First-principles data

Calculations on the hydrogen–titanium complex (H_i–Ti_Hf) in monoclinic hafnium oxide (P2_1/c, monoclinic) (charge 0, spin 1/2, about C1 symmetry, nucleus: Hf with 7 O at 2.05 to 2.25 Å, 3.4 Å from the atom with the most spin) with PBEsol on HSE06 geometries (remark: hardly checked against measurements for such a metal; the isotropic part lacks core polarization) yield an isotropic ¹⁷⁷Hf hyperfine coupling a of 5.68 MHz and an axial ¹⁷⁷Hf hyperfine coupling b (A∥ = a + 2b) of 0.18 MHz.